DFT (r2SCAN) predicts that V4Ir2CN (P-3m1) has an elastic constant C$_{11}$ of 530 GPa, an elastic constant C$_{12}$ of 160 GPa, an elastic constant C$_{13}$ of 185 GPa, an elastic constant C$_{33}$ of 576 GPa, an elastic constant C$_{44}$ of 140 GPa and an elastic constant C$_{14}$ of -2.0 GPa.

DFT (r2SCAN) predicts that TiNiP$_2$ (titanium nickel phosphide) (Pnma, No. 62) has an elastic constant C$_{44}$ of 124 GPa, an elastic constant C$_{55}$ of 79.3 GPa and an elastic constant C$_{66}$ of 117 GPa.